Computed values

| Crystal | Space group | Case | Theory | Remark | Result | experiment |
|---|---|---|---|---|---|---|
| CdMgMo₂O₈ | P2 | - | r2SCAN | doubtful | hole effective mass (harmonic mean over directions) 1.905 mₑ | - |
| ZnSe | - | - | PBEsol | - | hole effective mass (harmonic mean over directions) 0.217 mₑ | hole mass 0.6 m_e (density-of-states) |
| AgCuAl₂O₄ | P-6m2 | - | PBE | doubtful | hole effective mass (harmonic mean over directions) 7.389 mₑ | - |
| SrZrO₂ | R3m | - | LDA | doubtful: the gap is so narrow that the bands may be inverted | hole effective mass (harmonic mean over directions) 0.687 mₑ | - |
| InGaSe₂ | P-3m1 | two-dimensional crystal, 2-layer stack | PBEsol+D3(BJ) | - | hole effective mass (harmonic mean over directions) 2.256 mₑ | - |
| InGa₂Al₂P₅ | Pm | - | PBEsol | - | hole effective mass (harmonic mean over directions) 0.267 mₑ; formation energy referenced to the Cm phases of Ga₃Al₂P₅ and In₃Al₂P₅ 6.905 meV per atom | - |
| In₂Te₅ | I4/m | - | vdW-DF-C09 | - | hole effective mass (harmonic mean over directions) 0.262 mₑ; polycrystalline shear modulus in the Voigt-Reuss-Hill approximation 13.70 GPa; Hill-averaged Young's modulus 35.00 GPa; second-order elastic constant C11 56.11 GPa; second-order elastic constant C12 13.43 GPa; second-order elastic constant C13 10.52 GPa | - |
| K2PdCl4 | P4/mmm | - | rSCAN | doubtful | hole effective mass (harmonic mean over directions) 2.667 mₑ | - |